When RuRhPd (P4/nmm) is calculated with r2SCAN, the real part of the dielectric function at 633 nm is -32 and the imaginary permittivity ε″ at 633 nm is 29.
When intermetallic ZrTi$_{4}$Cu (P4/mmm) is calculated with r2SCAN, the real part of the dielectric function at 633 nm is -5.9 and the imaginary permittivity ε″ at 633 nm is 23.
We ran r²SCAN+rVV10 on Ba2Ag3SnBi4 (P-4m2) and found that its real part of the dielectric function at 633 nm is 4.9 and its imaginary permittivity ε″ at 633 nm is 20.
We ran r2SCAN on strontium tungsten nickel phosphide (SrWNiP$_{2}$) (I$\bar{4}$m2) and found that its real part of the dielectric function at 633 nm is 6.4 and its imaginary permittivity ε″ at 633 nm is 15.